the gas-phase dissociative ionization e⁻ + CF3CH=CHCF3 → CF3CHCH + CF3⁺ + 2 e⁻, parent molecule: (E)-1,1,1,4,4,4-hexafluoro-2-butene by PBE0-D3(BJ)//ωB97X-D3(BJ) -> thermochemical threshold at 0 K 13.57 eV
interstitial B at the coincidence interface of NiAl(110) with bcc Ta(110), 1 solute per 0.70 nm², 2:3 surface unit cell match, twist angle 0°, Ta strain 0.1% and 0.1% by RPBE (remark: not checked against measurements; an idealized interface, with no sites tried inside the Ta) -> segregation energy at the most stable site, relative to an interstitial site in bulk NiAl (negative = favourable) -3.71 eV
isolated slab with 8 metal-atom layers built from bulk P42/nmc ZrO₂ in the (001) orientation, 2 adsorbed H₂O per face per 26 Å² surface unit cell, indices based on a 3.6 × 3.6 × 5.2 Å unit cell by r2SCAN on r2SCAN+rVV10 geometries (remark: not checked against measurements; it may have no barrier to the lower form; only metastable) -> excess energy over the bulk monoclinic (P21/c) polymorph and free H₂O molecules at 0 K 115.6 meV per cation
a-In-Ga-O (cation ratio In:Ga = 2:1), O atom (neighbours In at 2.06 Å (which has 5 O), In at 2.20 Å (6 O), In at 2.27 Å (6 O); 3.36 Å from the defect) at an O vacancy (charge +1; the missing O was bonded to 4 In; nearest metals In at 2.1 Å, In at 2.1 Å, In at 2.4 Å, In at 2.4 Å and Ga at 3.8 Å) by DFT-r2SCAN (remark: a learned potential made the glass; it may ionize in a larger cell) -> s-projected atomic spin population (PAW sphere) 0.004 electrons, p-orbital spin population in the atom's PAW sphere 0.053 electrons
Cu(111) with adsorbed CHCHCHCCO by rev-vdW-DF2 (remark: this method missed its lab check) -> formation energy relative to CH₄(g), H₂O(g) and H₂(g) 8.02 eV
Ru (0001), bare, reaction Ru(cymene)(chd) → C16H21Ru* + H* (by C-H scission; Ru(cymene)(chd) = (1,3-cyclohexadiene)(p-cymene)ruthenium) at a full inhibitor layer of bis(dimethylamino)dimethylsilane (bound by SiMe2(NMe2)2 → SiC6H17N2* + ½ H2; 1.9 per nm²), less one molecule per cell,, 1.57 nm² supercell, gas pressure 10 Pa by transition-state theory on rev-vdW-DF2//r2SCAN+rVV10 (remark: not checked against measurements; a spectator ligand has slipped on or left its metal; from a constrained structure, not a true saddle; the top may be a constrained point on the way into the layer; with estimated vibrations) -> log10(k_rev/s⁻¹) at 250 °C -0.4
amorphous InGaZnO_x (In/Ga/Zn molar ratio 1/3/2), O atom (bonded to 1 In, 1 Ga and 2 Zn; 2.69 Å from the defect) at an O vacancy (charge +2; the missing O was bonded to 1 In and 2 Ga; nearest metals Ga at 2.2 Å, In at 2.6 Å, Ga at 3.0 Å, Zn at 3.4 Å and In at 3.5 Å) by DFT-r2SCAN (remark: such values missed their lab check; a learned potential made the glass; includes a lasting rearrangement of the glass) -> C_Q (e²qQ/h) of ¹⁷O -3.16 MHz, electric field gradient asymmetry parameter 0.58
macedonite (PbTiO₃), interstitial Cu atom (Cuᵢ) by DD-RSH-CAM -> nearest-neighbor Cu-O distance (charge state +2) 1.91 Å, nearest-neighbor Cu-O distance (charge state +1) 2.07 Å
oxygen vacancy in amorphous InGaZnO₄ (cooling rate 270 K/ps), mean over O[2Ga+2Zn] environments by DFT-r2SCAN (remark: a learned potential made the glass; not checked against measurements) -> energy offset from the mean O site, q = +2 0.09 eV
P42/nmc tetragonal ZrO₂, Ca on 3.12% of cation sites, compensating O vacancies on 1.56% of O sites, -1% biaxial strain relative to the polar phase's (001) plane, lowest-energy orientation for this phase, one Zr₃₁CaO₆₃ SQS cell by DFT-r2SCAN (remark: the same calculation in r2SCAN+rVV10 missed its lab check) -> relative energy with respect to the ferroelectric Pca2_1 film 18.9 meV per formula unit
cubic Mo (space group Im3̄m), suspended (110)-oriented film, 0.67 nm in thickness,, 3 atomic layers thick, top surface covered by an ordered hydrogen overlayer at 7.1 atoms nm⁻², T = 300 K, current ∥ [001] by RPBE on rescaled r2SCAN geometries (remark: not checked against measurements) -> ballistic Landauer conductance per unit width at μ − E_F = -0.2 eV 10.5 G₀/nm, ballistic Landauer conductance per unit width at μ − E_F = -0.1 eV 10.0 G₀/nm, ballistic Landauer conductance per unit width at μ − E_F = +0.1 eV 11.4 G₀/nm, ballistic Landauer conductance per unit width at μ − E_F = +0.2 eV 11.6 G₀/nm
the gas-phase dissociation WH2F → WHF + H by PBE0-D3(BJ)//ωB97X-D3(BJ) (remark: not checked against measurements) -> D_0 2.94 eV
hydrogenated amorphous silicon carbonitride (SiCN:H) with 39% H (modelled as Si36N22C28H54), one CO2 molecule, at one cell's lowest site, centred 2.13 Å from the nearest atom of the undisturbed glass, closest contact C to H 2.25 Å by rev-vdW-DF2 on r2SCAN+rVV10 geometries (remark: not checked against measurements; the glass is a bond-switching model; for the intact gas, which may also react with the glass) -> insertion energy (from the gas phase, negative when bound) -0.28 eV
gaseous CuCp(C2Me2), C2Me2: 2-butyne by PBE0-D3(BJ) -> shortest Cu–C bond distance between the central atom and a ligand 1.958 Å, longest Cu–C coordination distance at the Cu center 2.215 Å, intrinsic atomic orbital (IAO) charge of the central Cu atom 0.96 e, Q_Bader of the central Cu 0.57 e
interstitial C near the interfaces of SiO₂ on 4H-SiC(0001) and (000-1), a-SiO₂/4H-SiC(0001̄) C-face, interface 2, 2.2 Å into the a-SiO₂, q = +2: 2 O + 1 Si neighbours, q = -2: 1 O + 2 Si neighbours by DFT-HSE06 (remark: one site in one model) -> net spin magnetic moment in charge state -1 1 μB, d(C–O), shortest bond of the C atom, q = -1 1.388 Å, intrinsic atomic orbital charge, C atom, q = -1 -0.48 e, maximum Hirshfeld spin moment on a single atom (C), charge state -1 0.56 μB
reaction Ni(tmeda)Cl2* + SiI3* → Ni(tmeda)Cl* + SiClI3* on Ni-terminated δ-Ni2Si(100) (axes b < a < c), tmeda: tetramethylethylenediamine by rev-vdW-DF2 (remark: this method puts whole depositions too far uphill) -> ΔE_rxn (species adsorbed separately) 0.10 eV